formula	space group	theory	result
AgMgPdF6	#15	r²SCAN	E_VBM − E_VBM(opposite spin) 0.33 eV; energy separation between the spin-up and spin-down conduction band minima 0.60 eV
RbK2CrF8	P2/m	r2SCAN+U	E_VBM − E_VBM(opposite spin) 1.28 eV; energy separation between the spin-up and spin-down conduction band minima 0.03 eV
K3NpPu3S8	R-3m	r2SCAN+rVV10	E_VBM − E_VBM(opposite spin) 1.84 eV; energy separation between the spin-up and spin-down conduction band minima 0.90 eV
K2Li2US4	#12	r²SCAN	E_VBM − E_VBM(opposite spin) 1.54 eV